crystal, space group, system, method, volume [Å³ per atom]
ZrS2, Fd-3m, -, DFT-r2SCAN, 23.8
Zr4MoGa3, I4/mcm, P = 8 GPa, DFT-PBEsol, 17.3